Simulation summary

compound; case; theory; remark; quadrupole coupling C_Q of ¹⁷O [MHz]
InGaZnO4 (amorphous, low density, 5.53 g/cm³); O atom (bonded to 2 In and 1 Ga at 1.86 to 2.16 Å), pristine, quenched model 1; r²SCAN with semicore states; "such values missed their lab check; a learned potential made the glass"; 5.27